Simulation summary

* reaction Ru(cod)(CO)2* → Ru(CO)2* + cod* on Ru(0001), cod: 1,5-cyclooctadiene: rev-vdW-DF2 (remark: this method puts whole depositions too far uphill) ΔE of reaction with adsorbates at infinite separation 0.00 eV
* the reaction Al(CH3)3Cl* + MoOCl2* → Al(CH3)2Cl* + MoO(CH3)Cl2* on Mo(110): RPBE//rev-vdW-DF2 (remark: this method puts whole depositions too far uphill; a pose with a barely broken bond is lower; a bond is so stretched that an adsorbate may be little more than its pieces) ΔE of reaction with adsorbates at infinite separation -0.51 eV